Simulation summary

Compound  Space group  Theory  Calculated band gap [eV]
C1 Si1 Sn6  P3m1, No. 156  HSE06  0.00
Ir2 Mg4 Sr1 Y1  Amm2, No. 38  HSE06  0.00